According to DFT (PBEsol), Zr2CrMnCo2 (No. 63) (+3% equibiaxial strain in (100)) (remark: doubtful) has a mean atomic volume of 14 Å3/atom.